## Mn6Fe7(20-3) [No. 12]
r2SCAN meta-GGA results
E_surf: 2.31 J/m^2

## Ta6Mo5Fe(121) [No. 71]
r2SCAN meta-GGA results
E_surf: 3.12 J/m^2

## coesite (SiO2) [No. 15], (010) slab
r2SCAN meta-GGA results
E_surf: 1.52 J/m^2
experimental value: SiO2 (amorphous): mean surface energy 0.259 J/m² (296 K, heat of solution)

## Si2BP(021) [No. 9]
r²SCAN+rVV10 results
remark: may be polar
E_surf: 1.78 J/m^2